DFT results

The (C_O–Ta_Hf) defect complex in monoclinic HfO2 (No. 14) (charge 0, spin 1/2, on the O site with 4 Hf at a mean 2.20 Å, about C1 symmetry, nucleus: Hf with 6 O at 2.03 to 2.25 Å and 1 C at 2.34 Å, 2.34 Å from the atom with the most spin) was studied in r2SCAN on HSE06 geometries (remark: hardly checked against measurements for such a metal; this charge is never the stable one; the isotropic part lacks core polarization), where its Hf-177 isotropic HFCC equals 82.4 MHz and its dipolar ¹⁷⁷Hf hyperfine coupling constant T (A∥ = a_iso + 2T) equals 13.0 MHz.